{"compound": "triclinic Hf2SiGeO8", "space_group": "P-1, triclinic", "method": "PBE", "directionally averaged hole effective mass (harmonic mean) [m_e]": 2.077, "E_mix (ref. Hf3GeO8 and Si3GeO8, both C2/m) [meV/atom]": 64.46}
{"compound": "M'-lutetium tantalate", "method": "PBEsol", "directionally averaged hole effective mass (harmonic mean) [m_e]": 1.902}
{"compound": "monoclinic HfSnGe4Si2O16", "space_group": "Cm, monoclinic", "method": "r2SCAN", "directionally averaged hole effective mass (harmonic mean) [m_e]": 1.463, "E_mix (ref. SnGe2SiO8 and HfGe2SiO8, both Pm) [meV/atom]": 3.850}
{"compound": "trigonal K2Sn2AsSb", "space_group": "P3m1, trigonal", "method": "PBE", "remark": "doubtful: the gap is so narrow that the bands may be inverted", "directionally averaged hole effective mass (harmonic mean) [m_e]": 0.355}
{"compound": "monoclinic Cd2Zn2SSe3", "space_group": "Pm, monoclinic", "method": "PBE", "directionally averaged hole effective mass (harmonic mean) [m_e]": 0.236}
{"compound": "β-AlGaO3", "space_group": "C2/m, monoclinic", "method": "PBE", "directionally averaged hole effective mass (harmonic mean) [m_e]": 4.275}
{"compound": "triclinic CdSnSiGeO7", "space_group": "P1, triclinic", "method": "mBJ", "remark": "doubtful", "directionally averaged hole effective mass (harmonic mean) [m_e]": 2.381}
{"compound": "Janus SnSSe", "space_group": "P3m1", "method": "r2SCAN+rVV10", "remark": "doubtful", "directionally averaged hole effective mass (harmonic mean) [m_e]": 0.687}
{"compound": "hexagonal SnO2 (tin dioxide)", "space_group": "P63mc, hexagonal", "system": "freestanding sheet, 2 layers", "method": "GLLB-SC", "remark": "doubtful", "directionally averaged hole effective mass (harmonic mean) [m_e]": 5.888}
{"compound": "ZnTiAs2S8", "space_group": "C2", "method": "r2SCAN+D3(BJ)", "directionally averaged hole effective mass (harmonic mean) [m_e]": 1.010}
{"compound": "cubic ScAuGe", "space_group": "F-43m, cubic", "method": "PBEsol", "directionally averaged hole effective mass (harmonic mean) [m_e]": 0.242, "G_VRH [GPa]": 44.80, "E_VRH [GPa]": 118.2, "stiffness matrix element C11 [GPa]": 146.7, "stiffness matrix element C12 [GPa]": 89.93, "stiffness matrix element C44 [GPa]": 60.84}
{"compound": "monoclinic Sn2Ge3SeTe4", "space_group": "Cm, monoclinic", "method": "PBE", "remark": "doubtful: the gap is so narrow that the bands may be inverted", "directionally averaged hole effective mass (harmonic mean) [m_e]": 0.189}
{"compound": "tetragonal CsRbSnBr2Cl4", "space_group": "I-4m2, tetragonal", "method": "LDA", "remark": "doubtful", "directionally averaged hole effective mass (harmonic mean) [m_e]": 1.048}
{"compound": "SnGeTe2", "space_group": "Cm", "method": "PBEsol", "remark": "doubtful: the gap is so narrow that the bands may be inverted", "directionally averaged hole effective mass (harmonic mean) [m_e]": 0.044}
{"compound": "Pb4CdSTe4", "space_group": "R3m", "method": "LDA", "directionally averaged hole effective mass (harmonic mean) [m_e]": 0.222}
{"compound": "monoclinic Sb6STe8", "space_group": "C2/m, monoclinic", "system": "freestanding sheet, 1 layer", "method": "LDA", "remark": "doubtful", "directionally averaged hole effective mass (harmonic mean) [m_e]": 0.250}
{"compound": "monoclinic MoWTe4", "space_group": "C2/m, monoclinic", "method": "LDA", "directionally averaged hole effective mass (harmonic mean) [m_e]": 1.314}
{"compound": "monoclinic YAl3P4", "space_group": "Cm, monoclinic", "method": "SCAN", "directionally averaged hole effective mass (harmonic mean) [m_e]": 1.077}
{"compound": "rhombohedral MgCd4Se5", "space_group": "R3m, rhombohedral", "method": "PBEsol+D3", "directionally averaged hole effective mass (harmonic mean) [m_e]": 0.219}
{"compound": "cubic Cu4IBr3", "space_group": "P-43m, cubic", "method": "GFN1-xTB (tight binding)", "directionally averaged hole effective mass (harmonic mean) [m_e]": 1.648, "G_VRH [GPa]": 13.23, "E_VRH [GPa]": 36.53, "maximum zone-centre vibrational frequency of the computational cell [cm⁻¹]": 190.2, "E_mix (ref. CuI and CuBr, both F-43m) [meV/atom]": 3.040, "Voigt-Reuss-Hill Poisson ratio ν_VRH": 0.380}
{"compound": "orthorhombic Cs2Y2Hg2Se5S", "space_group": "Amm2, orthorhombic", "method": "PBEsol", "directionally averaged hole effective mass (harmonic mean) [m_e]": 0.439, "E_mix (ref. CsYHgSe3 and CsYHgS3, both Cmcm) [meV/atom]": 0.241}
{"compound": "cubic Ge3C5", "space_group": "P-43m, cubic", "method": "rSCAN", "directionally averaged hole effective mass (harmonic mean) [m_e]": 0.437, "mixing energy relative to C and Ge in the Fd-3m structure [meV/atom]": 665.6}
{"compound": "rhombohedral SnGeSSe", "space_group": "R3m, rhombohedral", "method": "r2SCAN", "remark": "doubtful", "directionally averaged hole effective mass (harmonic mean) [m_e]": 0.330}
{"compound": "orthorhombic AlInBPAs2", "space_group": "C2221, orthorhombic", "method": "r2SCAN", "directionally averaged hole effective mass (harmonic mean) [m_e]": 0.217}